Calculated properties

At the optB88-vdW level, the (010) surface of MgZnO2 in Pmc21 (16.8 Å film) (remark: doubtful: it includes the strain energy of another functional's geometry) shows a surface energy per unit area of 1.65 J m-2.
At the r²SCAN level, a pseudobrookite-type magnesium dititanate(001) slab (thickness t = 10.0 Å) shows a surface energy per unit area of 1.41 J m-2.
According to GGA-PBE, a rock-salt hafnium(III) nitride(001) slab in #225 (thickness t = 13.5 Å) (remark: doubtful: it includes the strain energy of another functional's geometry) has a surface energy per unit area of 1.38 J m-2.
According to GGA-PBEsol, a NaCl-type cadmium(II) selenide(110) slab (thickness t = 4.0 Å) has a surface energy per unit area of 0.40 J m-2.
In the lab, Cu (Fm-3m) shows a mean surface energy of 1.65 J/m² (solid-vapour). According to GGA-PBE, the (110) surface of Cu in Fm-3m (6.3 Å film) (remark: doubtful: it includes the strain energy of another functional's geometry) has a surface energy per unit area of 1.50 J m-2.
According to GGA-PBE, a NbMnGe4(100) slab in #12 (thickness t = 12.6 Å) has a surface energy per unit area of 0.85 J m-2.
At the SevenNet-0 (machine-learned potential) level, an In5N2P2As(100) slab in #119 (thickness t = 7.9 Å) shows a surface energy per unit area of 0.45 J m-2.
According to PET-OMat-S (machine-learned potential), an IrPd2NiGe2(001) slab in #115 (thickness t = 6.4 Å) has a surface energy per unit area of 1.08 J m-2.
According to PBE+D3(BJ), a Li3Ga2AlO6(010) slab in #12 (thickness t = 13.0 Å) (remark: doubtful: it includes the strain energy of another functional's geometry) has a surface energy per unit area of 2.27 J m-2.
According to GGA-PBE, a MoGeSi(100) slab in #107 (thickness t = 4.9 Å) has a surface energy per unit area of 2.10 J m-2.
At the DFT-LDA level, a chalcopyrite zinc tin diphosphide(110) slab (thickness t = 3.9 Å) shows a surface energy per unit area of 0.77 J m-2.
At the GGA-PBEsol level, the (11-20) surface of ScGaN2 in P3m1 (6.8 Å film) (remark: doubtful: it includes the strain energy of another functional's geometry) shows a surface energy per unit area of 1.53 J m-2.